| compound | space group | theory | result |
|---|---|---|---|
| Zr4N3 | C2/m | PBEsol | shear modulus 115 GPa; modulus of elasticity in tension 291 GPa |
| La5In2 | Ibam | r²SCAN | crystallographic density D_x 6.50 g cm⁻³; formation energy with respect to competing phases 36 meV per atom; cohesive energy 3.89 eV atom⁻¹; total density of states (TDOS) at E_F 0.95 per eV per atom |